Relaxed structures from a DFT study of F on C's site next to vanadium (V, which isn't a vacancy) on Si's site in SiC (P63mc)

They can include metastable forms and reference structures, such as a clean host or a free molecule. Learned potentials proposed many of the starting structures, and made any amorphous part.

A periodic cell (C199FSi199V, charge -1, net moment 3 μB), relaxed in HSE06:
400
Lattice="15.3642 0 0 -7.6821 13.3058 0 0 0 20.1129" pbc="T T T"
Si 12.289 0.002 -0.001
Si 10.754 2.662 0
Si 13.825 2.662 -0.001
Si -0.002 5.323 0
Si 3.071 5.324 0.001
Si 6.144 5.324 0
Si 1.535 7.985 0.001
Si 4.607 7.985 0.001
Si 3.072 10.647 0
C 3.051 0.02 1.842
C 6.159 0.018 1.846
C 10.746 7.964 1.845
C 9.19 10.654 1.842
C 9.217 0.004 1.881
C 12.287 0.003 1.884
C 15.357 0.005 1.875
C 1.528 2.67 1.877
C 4.608 2.667 1.877
C 7.681 2.665 1.883
C 10.753 2.663 1.885
C 13.824 2.664 1.884
C -0.005 5.326 1.886
C 3.069 5.326 1.886
C 6.143 5.324 1.884
C 9.215 5.321 1.883
C 12.288 5.323 1.881
C -1.539 7.971 1.855
C 1.53 7.987 1.888
C 4.604 7.986 1.886
C 7.677 7.982 1.877
C 3.068 10.648 1.886
C 6.135 10.649 1.877
C -3.082 10.65 1.873
C 0.01 10.654 1.855
Si -4.667 9.732 2.425
Si -1.504 9.74 2.439
Si -3.079 12.482 2.425
Si -0.003 1.777 2.514
Si 3.065 1.789 2.503
Si 6.144 1.782 2.512
Si 9.216 1.777 2.516
Si 12.289 1.776 2.516
Si -1.54 4.437 2.516
Si 1.531 4.44 2.516
Si 4.606 4.439 2.516
Si 7.679 4.438 2.516
Si 10.751 4.437 2.516
Si -3.079 7.098 2.502
Si -0.006 7.098 2.517
Si 3.068 7.1 2.519
Si 6.141 7.098 2.516
Si 9.211 7.094 2.511
Si 1.533 9.763 2.517
Si 4.603 9.761 2.516
Si 7.666 9.758 2.503
Si -6.153 12.423 2.498
Si -0.004 12.424 2.502
Si 3.07 12.422 2.516
Si 6.142 12.421 2.514
C -4.667 9.734 4.28
C -1.524 9.751 4.31
C -3.081 12.48 4.281
C -0.003 1.777 4.402
C 3.067 1.79 4.383
C 6.142 1.774 4.406
C 9.215 1.776 4.406
C 12.289 1.776 4.406
C -1.541 4.439 4.406
C 1.528 4.444 4.406
C 4.605 4.44 4.405
C 7.679 4.437 4.406
C 10.752 4.438 4.406
C -3.079 7.102 4.395
C -0.019 7.11 4.413
C 3.062 7.103 4.409
C 6.14 7.098 4.405
C 9.218 7.1 4.406
C 1.516 9.768 4.413
C 4.597 9.761 4.406
C 7.665 9.755 4.383
C -6.149 12.421 4.383
C -0.008 12.422 4.395
C 3.067 12.422 4.406
C 6.142 12.42 4.402
Si -3.105 10.663 4.492
Si 3.063 0.016 5.023
Si 9.212 0.001 5.03
Si 12.291 0 5.029
Si -1.537 2.662 5.029
Si 1.535 2.666 5.03
Si 4.603 2.663 5.032
Si 7.677 2.662 5.032
Si 10.753 2.663 5.03
Si -3.077 5.328 5.03
Si -0.008 5.331 5.033
Si 3.067 5.326 5.03
Si 6.141 5.325 5.031
Si 9.216 5.326 5.032
Si -4.608 7.995 5.024
Si -1.562 8.003 5.032
Si 1.523 7.992 5.036
Si 4.603 7.987 5.03
Si 7.678 7.989 5.032
Si 3.062 10.648 5.033
Si 6.141 10.644 5.03
Si 9.2 10.646 5.023
Si -0.029 10.658 5.032
Si -7.678 13.304 5.027
Si -1.545 13.299 5.024
F -3.178 10.703 6.1
C 12.293 0 6.913
C 3.095 0.055 6.869
C -1.535 2.661 6.913
C 1.532 2.668 6.913
C 4.621 2.674 6.915
C 7.683 2.662 6.916
C 10.756 2.661 6.915
C -3.073 5.328 6.915
C -0.01 5.336 6.917
C 3.069 5.327 6.915
C 6.145 5.323 6.915
C 9.218 5.321 6.916
C -4.599 7.995 6.914
C -1.569 8.028 6.93
C 1.523 7.992 6.921
C 4.604 7.986 6.915
C 7.678 7.968 6.915
C 3.057 10.647 6.917
C 6.138 10.645 6.913
C 9.182 10.598 6.869
C -0.054 10.651 6.93
C -7.673 13.301 6.908
C -1.54 13.292 6.914
C 1.532 13.304 6.915
Si 1.572 0.863 7.524
Si 4.596 0.875 7.534
Si 7.673 0.881 7.541
Si 10.756 0.884 7.542
Si 13.842 0.88 7.538
Si 3.076 3.545 7.538
Si 9.219 3.548 7.544
Si 12.295 3.55 7.542
Si 0.002 3.551 7.541
Si 6.145 3.551 7.542
Si -1.547 6.234 7.548
Si 1.532 6.214 7.544
Si 4.608 6.21 7.541
Si 7.68 6.209 7.542
Si 10.756 6.222 7.541
Si 3.067 8.873 7.544
Si 6.15 8.87 7.538
Si 9.222 8.889 7.534
Si 1.51 11.53 7.548
Si 4.608 11.529 7.541
Si 7.722 11.513 7.524
Si -0.018 8.882 7.56
V -4.325 11.369 7.561
Si -3.097 8.89 7.713
Si -1.565 11.544 7.713
C 1.558 0.875 9.429
C 4.624 0.883 9.44
C 7.688 0.889 9.438
C 10.761 0.884 9.435
C 13.839 0.881 9.431
C 0.009 3.542 9.434
C 3.08 3.545 9.433
C 6.151 3.548 9.436
C 9.223 3.546 9.436
C 12.298 3.545 9.435
C -1.527 6.204 9.442
C 1.541 6.208 9.437
C 4.613 6.208 9.434
C 7.685 6.206 9.436
C 10.757 6.204 9.438
C 3.077 8.868 9.437
C 6.152 8.867 9.433
C 9.23 8.86 9.44
C 1.547 11.527 9.442
C 4.619 11.528 9.434
C 7.704 11.52 9.429
C 0.002 8.87 9.457
C -3.055 8.819 9.57
C -4.572 11.511 9.574
C -1.483 11.543 9.57
Si 1.548 2.645 10.047
Si 6.166 10.643 10.047
Si -7.661 13.294 10.042
Si 6.158 0.013 10.094
Si -1.528 2.655 10.051
Si 4.615 2.653 10.053
Si 7.686 2.661 10.055
Si 10.76 2.659 10.053
Si -3.069 5.321 10.056
Si 0.008 5.314 10.055
Si 3.078 5.317 10.053
Si 6.15 5.32 10.054
Si 9.221 5.32 10.055
Si -1.517 7.96 10.107
Si 1.542 7.981 10.062
Si 4.617 7.982 10.053
Si 7.693 7.983 10.053
Si 10.75 7.967 10.094
Si -6.112 10.637 10.064
Si -3.054 10.635 10.12
Si 0.03 10.64 10.107
Si 3.085 10.643 10.055
Si -4.585 13.281 10.064
Si 1.54 13.304 10.056
Si 4.62 13.302 10.051
C -1.531 2.658 11.94
C 1.543 2.658 11.94
C 4.614 2.662 11.946
C 7.686 2.66 11.945
C 10.76 2.659 11.941
C -3.068 5.32 11.945
C 0.008 5.318 11.945
C 3.078 5.32 11.942
C 6.149 5.321 11.943
C 9.222 5.32 11.945
C 4.615 7.981 11.942
C 7.684 7.979 11.946
C 3.081 10.641 11.945
C 6.153 10.641 11.94
C -7.674 13.301 11.937
C 1.541 13.303 11.945
C 4.616 13.303 11.94
C 3.082 0.008 11.964
C 6.152 0.01 11.975
C -1.515 7.971 11.984
C 1.546 7.978 11.951
C 10.75 7.974 11.975
C -3.052 10.633 12.006
C 0.022 10.633 11.984
C 9.216 10.634 11.964
Si 0.008 1.769 12.563
Si 3.079 1.773 12.576
Si 6.149 1.779 12.582
Si 9.222 1.773 12.569
Si 12.297 1.771 12.566
Si -1.53 4.431 12.568
Si 1.543 4.429 12.567
Si 4.614 4.433 12.569
Si 7.686 4.434 12.569
Si 10.758 4.433 12.569
Si -3.068 7.093 12.583
Si 0.015 7.087 12.588
Si 3.081 7.092 12.571
Si 6.15 7.095 12.569
Si 9.216 7.092 12.582
Si -1.521 9.749 12.604
Si 1.553 9.75 12.588
Si -4.606 9.756 12.589
Si 4.619 9.756 12.567
Si 7.687 9.754 12.576
Si -6.136 12.414 12.569
Si -3.069 12.418 12.589
Si 0.006 12.417 12.583
Si 3.08 12.416 12.568
Si 6.155 12.415 12.563
C 0.004 1.773 14.459
C 3.077 1.778 14.469
C 6.149 1.779 14.472
C 9.222 1.774 14.462
C 12.295 1.773 14.46
C -1.532 4.433 14.462
C 1.541 4.433 14.461
C 4.612 4.436 14.463
C 7.684 4.435 14.462
C 10.757 4.434 14.462
C -3.069 7.093 14.473
C 0.011 7.09 14.477
C 3.079 7.094 14.465
C 6.147 7.094 14.463
C 9.216 7.092 14.472
C -4.608 9.754 14.48
C -1.525 9.752 14.489
C 1.548 9.752 14.477
C 4.614 9.755 14.461
C 7.681 9.753 14.469
C -6.143 12.418 14.465
C -3.068 12.42 14.48
C 0.006 12.418 14.473
C 3.077 12.417 14.462
C 6.149 12.417 14.459
Si 0.003 -0.001 15.077
Si 3.074 0.002 15.083
Si 6.15 0.002 15.087
Si 9.224 0 15.082
Si -1.532 2.659 15.079
Si 1.539 2.661 15.081
Si 4.611 2.664 15.085
Si 7.685 2.663 15.083
Si 10.758 2.66 15.081
Si -3.069 5.318 15.082
Si 0.006 5.317 15.085
Si 3.076 5.321 15.083
Si 6.147 5.322 15.082
Si 9.219 5.319 15.083
Si -4.609 7.98 15.087
Si -1.529 7.977 15.091
Si 1.545 7.979 15.091
Si 4.613 7.982 15.083
Si 7.681 7.981 15.085
Si -6.146 10.643 15.083
Si -3.069 10.643 15.087
Si 0.009 10.642 15.091
Si 3.081 10.643 15.085
Si 6.148 10.643 15.081
Si 4.614 13.304 15.079
C -0.002 0.002 16.962
C 3.071 0.003 16.968
C 6.149 0.003 16.971
C 9.223 0.002 16.967
C 12.292 0 16.967
C -1.536 2.661 16.967
C 1.536 2.664 16.967
C 4.61 2.665 16.97
C 7.685 2.664 16.968
C 10.756 2.661 16.968
C -3.071 5.318 16.967
C 0.002 5.32 16.971
C 3.074 5.323 16.97
C 6.146 5.323 16.969
C 9.218 5.319 16.968
C -1.534 7.979 16.975
C 1.54 7.982 16.975
C 4.61 7.983 16.97
C 7.68 7.982 16.97
C 10.755 7.98 16.971
C -3.072 10.644 16.972
C 0.005 10.645 16.975
C 3.077 10.645 16.971
C 6.143 10.645 16.967
C 9.216 10.645 16.968
Si 1.532 0.89 17.589
Si 4.609 0.89 17.591
Si 7.688 0.89 17.592
Si 10.758 0.888 17.596
Si 13.827 0.888 17.594
Si -0.001 3.548 17.597
Si 3.072 3.549 17.597
Si 6.147 3.549 17.597
Si 9.22 3.548 17.598
Si 12.292 3.546 17.596
Si -1.536 6.204 17.595
Si 1.537 6.208 17.601
Si 4.61 6.21 17.599
Si 7.682 6.208 17.597
Si 10.755 6.204 17.592
Si -3.073 8.869 17.592
Si 0.003 8.869 17.596
Si 3.075 8.871 17.601
Si 6.145 8.871 17.597
Si 9.216 8.869 17.591
Si -4.611 11.533 17.589
Si -1.535 11.533 17.592
Si 1.542 11.535 17.595
Si 4.61 11.533 17.597
Si 7.678 11.535 17.589
C 1.526 0.894 19.475
C 4.608 0.892 19.479
C 7.689 0.893 19.479
C 10.755 0.89 19.488
C 13.823 0.89 19.486
C 9.219 3.549 19.489
C 12.29 3.547 19.488
C -0.004 3.551 19.488
C 3.07 3.551 19.489
C 6.146 3.55 19.488
C -1.539 6.203 19.483
C 1.534 6.211 19.492
C 4.608 6.211 19.491
C 7.681 6.208 19.488
C 10.753 6.201 19.479
C -3.075 8.87 19.482
C 0 8.871 19.485
C 3.071 8.872 19.492
C 6.143 8.872 19.489
C 9.214 8.87 19.479
C -4.615 11.535 19.478
C -1.536 11.535 19.482
C 1.541 11.537 19.483
C 4.605 11.535 19.488
C 7.671 11.538 19.475
Si 3.061 0.011 20.084
Si 6.153 0.011 20.086
Si 9.22 0.004 20.108
Si 15.358 0.004 20.104
Si 1.531 2.665 20.107
Si 4.609 2.665 20.107
Si 7.682 2.664 20.11
Si 9.217 5.321 20.11
Si 12.289 5.32 20.108
Si -1.538 7.976 20.091
Si 7.679 7.983 20.107
Si 10.75 7.973 20.085
Si -3.077 10.648 20.09
Si 6.14 10.648 20.107
Si 0.006 10.65 20.091
Si 9.204 10.651 20.083

A periodic cell (C199FSi199V, charge +2, net moment 2 μB), relaxed in DD-r2SCAN (15.1% exact exchange):
400
Lattice="15.3472 0 0 -7.6736 13.2911 0 0 0 20.0951" pbc="T T T"
C 3.069 0.001 1.887
C 9.208 -0.001 1.883
C 12.277 -0.001 1.883
C 1.534 2.658 1.883
C 4.604 2.658 1.883
C 7.673 2.654 1.881
C 10.742 2.657 1.882
C 13.812 2.655 1.881
C -0.001 5.316 1.884
C 3.069 5.316 1.883
C 6.138 5.316 1.884
C 9.206 5.308 1.872
C 12.278 5.308 1.872
C -1.525 7.978 1.873
C 1.537 7.975 1.88
C 4.601 7.975 1.88
C 7.661 7.978 1.87
C 10.741 7.964 1.926
C -3.065 10.639 1.881
C -0.003 10.633 1.883
C 3.068 10.634 1.882
C 6.138 10.634 1.882
C 9.195 10.642 1.871
C -1.535 13.289 1.882
C 7.672 13.29 1.881
Si -4.612 9.751 2.125
Si -0.002 1.777 2.508
Si 3.069 1.783 2.511
Si 6.139 1.777 2.507
Si 9.209 1.772 2.511
Si 12.276 1.772 2.512
Si -1.532 4.424 2.513
Si 1.535 4.432 2.512
Si 4.602 4.432 2.512
Si 7.669 4.424 2.513
Si 10.742 4.427 2.511
Si -3.023 7.06 2.513
Si 0.012 7.085 2.512
Si 3.069 7.087 2.511
Si 6.126 7.085 2.512
Si 9.157 7.06 2.513
Si -1.521 9.735 2.492
Si 1.539 9.743 2.506
Si 4.599 9.743 2.507
Si 7.654 9.734 2.497
Si -6.143 12.426 2.499
Si -3.068 12.425 2.496
Si 0.006 12.407 2.507
Si 3.069 12.405 2.51
Si 6.133 12.407 2.509
C 0.002 1.774 4.4
C 3.07 1.771 4.402
C 6.135 1.776 4.399
C 9.208 1.77 4.402
C 12.278 1.769 4.402
C -1.525 4.412 4.402
C 1.537 4.429 4.402
C 4.601 4.429 4.402
C 7.662 4.41 4.402
C 10.742 4.426 4.401
C -2.961 7.026 4.359
C 9.102 7.025 4.359
C 0.024 7.09 4.403
C 3.07 7.087 4.401
C 6.116 7.089 4.402
C -1.547 9.736 4.394
C 1.538 9.742 4.399
C 4.601 9.743 4.4
C 7.68 9.742 4.395
C -6.142 12.419 4.397
C -3.07 12.417 4.397
C 0.003 12.405 4.403
C 3.07 12.403 4.402
C 6.137 12.404 4.402
F -4.787 9.966 4.466
Si 3.063 0.023 5.042
Si 6.174 0.037 5.035
Si 9.219 0.006 5.028
Si 12.272 0.004 5.027
Si 15.321 0.027 5.031
Si 1.533 2.664 5.027
Si 4.603 2.665 5.028
Si 7.676 2.656 5.028
Si 10.744 2.657 5.026
Si 13.811 2.654 5.028
Si 0.003 5.31 5.026
Si 3.069 5.316 5.026
Si 6.136 5.312 5.025
Si 9.195 5.296 5.026
Si 12.288 5.295 5.027
Si -1.513 7.939 5.038
Si 7.653 7.947 5.034
V -4.6 7.979 4.954
Si 1.547 7.968 5.031
Si 4.594 7.97 5.03
Si 0.044 10.644 5.036
Si 3.072 10.637 5.028
Si 6.11 10.638 5.031
Si 9.012 10.758 5.103
Si -2.775 10.813 5.153
C -0.002 0.002 6.91
C 3.07 0.005 6.91
C 6.143 0.003 6.912
C 9.21 0 6.91
C 12.278 0 6.909
C -1.534 2.657 6.91
C 1.535 2.659 6.908
C 4.605 2.66 6.908
C 7.674 2.658 6.91
C 10.743 2.658 6.909
C -3.068 5.314 6.91
C 0.001 5.317 6.908
C 3.07 5.317 6.908
C 6.138 5.317 6.907
C 9.208 5.315 6.909
C -1.528 7.975 6.913
C 1.538 7.976 6.91
C 4.602 7.975 6.91
C 7.67 7.975 6.911
C -6.136 10.634 6.909
C -3.071 10.634 6.919
C 0.004 10.633 6.911
C 3.071 10.632 6.908
C 6.138 10.632 6.909
C -4.602 7.981 6.978
Si 1.529 0.896 7.546
Si 4.608 0.898 7.547
Si 7.684 0.895 7.547
Si 10.745 0.89 7.542
Si 13.806 0.892 7.545
Si -0.002 3.546 7.541
Si 3.069 3.548 7.541
Si 6.141 3.547 7.541
Si 9.21 3.546 7.542
Si 12.277 3.544 7.542
Si -1.534 6.195 7.543
Si 1.536 6.201 7.541
Si 4.604 6.202 7.541
Si 7.674 6.198 7.542
Si 10.743 6.202 7.545
Si 0.008 8.854 7.547
Si 3.071 8.86 7.544
Si 6.134 8.856 7.545
Si 1.546 11.523 7.546
Si 4.6 11.522 7.544
Si -3.067 8.835 7.557
Si 9.208 8.841 7.553
Si -4.609 11.54 7.55
Si -1.499 11.538 7.572
Si 7.651 11.531 7.559
C 1.535 0.886 9.428
C 4.605 0.887 9.429
C 7.675 0.887 9.43
C 10.744 0.886 9.428
C 13.813 0.886 9.429
C 0 3.545 9.428
C 3.07 3.545 9.427
C 6.139 3.545 9.428
C 9.208 3.543 9.429
C 12.278 3.543 9.429
C -1.535 6.203 9.429
C 1.535 6.203 9.428
C 4.604 6.203 9.428
C 7.674 6.203 9.429
C 10.743 6.195 9.436
C -3.06 8.866 9.438
C 0.003 8.861 9.43
C 3.07 8.861 9.429
C 6.137 8.861 9.429
C 9.201 8.866 9.437
C -4.604 11.517 9.425
C -1.533 11.521 9.438
C 1.536 11.52 9.43
C 4.604 11.519 9.428
C 7.673 11.52 9.432
Si 10.743 7.972 10.048
Si -0.001 0.005 10.055
Si 3.069 0.004 10.054
Si 6.141 0.008 10.058
Si 9.211 0.002 10.054
Si 12.277 0.001 10.053
Si -1.535 2.66 10.052
Si 1.535 2.662 10.052
Si 4.605 2.663 10.052
Si 7.675 2.661 10.053
Si 10.743 2.659 10.052
Si 0.001 5.317 10.052
Si 3.07 5.317 10.051
Si 6.139 5.317 10.051
Si 9.209 5.315 10.054
Si 12.277 5.314 10.054
Si -1.53 7.973 10.057
Si 1.538 7.973 10.053
Si 4.603 7.973 10.052
Si 7.67 7.974 10.055
Si -3.069 10.631 10.059
Si 0.008 10.63 10.058
Si 3.071 10.632 10.053
Si 6.135 10.63 10.055
Si 9.206 10.631 10.058
C 0 0.001 11.933
C 3.07 0 11.932
C 6.139 0.001 11.935
C 9.209 0 11.934
C 12.278 0 11.933
C -1.534 2.658 11.933
C 1.535 2.659 11.932
C 4.604 2.659 11.933
C 7.673 2.659 11.934
C 10.743 2.658 11.933
C -3.068 5.316 11.935
C 0 5.316 11.933
C 3.069 5.316 11.932
C 6.139 5.316 11.933
C 9.207 5.316 11.935
C -4.604 7.975 11.932
C -1.533 7.974 11.936
C 1.535 7.974 11.934
C 4.604 7.974 11.933
C 7.672 7.974 11.935
C -6.139 10.635 11.935
C -3.07 10.635 11.935
C 0 10.633 11.935
C 3.07 10.633 11.934
C 6.139 10.633 11.933
Si 0 1.774 12.561
Si 3.069 1.774 12.561
Si 6.139 1.775 12.562
Si 9.209 1.773 12.562
Si 12.278 1.773 12.561
Si -1.534 4.43 12.562
Si 1.535 4.431 12.561
Si 4.604 4.431 12.561
Si 7.673 4.431 12.562
Si 10.743 4.43 12.562
Si -3.069 7.087 12.561
Si 0.001 7.087 12.563
Si 3.07 7.088 12.562
Si 6.138 7.088 12.562
Si 9.208 7.087 12.56
Si -4.605 9.745 12.561
Si -1.534 9.746 12.562
Si 1.536 9.746 12.562
Si 4.603 9.746 12.562
Si 7.672 9.746 12.561
Si -6.139 12.407 12.562
Si -3.069 12.407 12.563
Si 0.001 12.406 12.563
Si 3.07 12.405 12.562
Si 6.138 12.406 12.561
C 3.069 1.773 14.45
C 0 1.773 14.45
C 6.138 1.773 14.451
C 9.208 1.772 14.451
C 12.278 1.772 14.451
C -1.534 4.43 14.452
C 1.535 4.43 14.451
C 4.604 4.43 14.451
C 7.673 4.43 14.452
C 10.743 4.43 14.451
C -3.07 7.088 14.451
C 0 7.088 14.451
C 3.069 7.088 14.45
C 6.138 7.088 14.451
C 9.208 7.088 14.45
C -4.605 9.747 14.451
C -1.535 9.747 14.451
C 1.535 9.747 14.451
C 4.603 9.746 14.45
C 7.673 9.747 14.45
C -6.139 12.406 14.451
C -3.07 12.406 14.451
C 0 12.406 14.451
C 3.069 12.405 14.451
C 6.139 12.406 14.45
Si -0.001 0.002 15.067
Si 3.069 0.003 15.066
Si 6.139 0.002 15.068
Si 9.209 0.001 15.07
Si 12.277 0.001 15.069
Si -1.535 2.658 15.069
Si 1.534 2.659 15.069
Si 4.604 2.659 15.069
Si 7.673 2.658 15.07
Si 10.743 2.658 15.069
Si -3.07 5.315 15.068
Si 0 5.316 15.07
Si 3.069 5.316 15.07
Si 6.138 5.316 15.07
Si 9.208 5.315 15.068
Si -4.605 7.973 15.065
Si -1.534 7.973 15.067
Si 1.535 7.974 15.069
Si 4.603 7.974 15.069
Si 7.672 7.974 15.066
Si -6.141 10.633 15.064
Si -3.069 10.633 15.065
Si 0.001 10.633 15.067
Si 3.069 10.633 15.069
Si 6.137 10.633 15.066
C -0.001 0.002 16.954
C 3.069 0.003 16.953
C 6.138 0.001 16.955
C 9.208 0 16.955
C 12.277 0 16.955
C -1.535 2.658 16.955
C 1.534 2.659 16.955
C 4.603 2.659 16.955
C 7.673 2.658 16.955
C 10.742 2.657 16.954
C -3.07 5.316 16.956
C 0 5.316 16.955
C 3.069 5.316 16.955
C 6.138 5.316 16.955
C 9.207 5.316 16.956
C -4.605 7.973 16.954
C -1.534 7.974 16.954
C 1.535 7.974 16.954
C 4.603 7.974 16.954
C 7.671 7.974 16.953
C -3.069 10.633 16.954
C 0.001 10.633 16.953
C 3.069 10.633 16.955
C 6.136 10.633 16.952
C 9.206 10.633 16.954
Si 1.533 0.889 17.578
Si 4.604 0.889 17.578
Si 7.675 0.887 17.579
Si 10.743 0.886 17.58
Si 13.81 0.887 17.579
Si -0.001 3.544 17.581
Si 3.069 3.545 17.581
Si 6.138 3.545 17.58
Si 9.208 3.542 17.579
Si 12.277 3.542 17.579
Si -1.533 6.2 17.578
Si 1.535 6.202 17.58
Si 4.603 6.202 17.58
Si 7.671 6.2 17.578
Si 10.742 6.198 17.573
Si -3.068 8.858 17.567
Si 0.003 8.861 17.576
Si 3.069 8.861 17.579
Si 6.135 8.861 17.575
Si 9.205 8.858 17.566
Si -4.605 11.524 17.564
Si -1.53 11.522 17.569
Si 1.536 11.52 17.579
Si 4.601 11.52 17.579
Si 7.667 11.522 17.568
C 1.534 0.886 19.474
C 4.604 0.886 19.473
C 7.674 0.886 19.473
C 10.742 0.885 19.473
C 13.81 0.886 19.472
C -0.001 3.544 19.474
C 3.069 3.544 19.473
C 6.138 3.544 19.473
C 9.208 3.541 19.47
C 12.277 3.541 19.47
C -1.535 6.202 19.472
C 1.534 6.202 19.473
C 4.603 6.202 19.473
C 7.672 6.202 19.471
C 10.742 6.195 19.475
C -3.07 8.859 19.471
C 0.002 8.862 19.469
C 3.068 8.861 19.471
C 6.135 8.862 19.468
C 9.206 8.859 19.469
C -4.606 11.522 19.465
C -1.528 11.523 19.469
C 1.534 11.52 19.473
C 4.602 11.52 19.472
C 7.662 11.525 19.466
Si 10.741 7.959 20.049
Si -3.057 10.642 20.033
Si 9.189 10.643 20.033
Si -0.005 0.008 20.086
Si 3.069 0.009 20.084
Si 6.141 0.007 20.086
Si 9.209 0.001 20.091
Si 12.275 0.001 20.091
Si -1.536 2.658 20.09
Si 1.534 2.662 20.091
Si 4.603 2.662 20.09
Si 7.673 2.658 20.09
Si 10.742 2.657 20.091
Si -3.064 5.307 20.088
Si 0.002 5.315 20.092
Si 3.069 5.317 20.092
Si 6.136 5.315 20.092
Si 9.201 5.307 20.088
Si -1.523 7.971 20.081
Si 1.537 7.973 20.089
Si 4.6 7.973 20.089
Si 7.66 7.971 20.081
Si 0.008 10.631 20.086
Si 3.069 10.632 20.089
Si 6.129 10.631 20.086
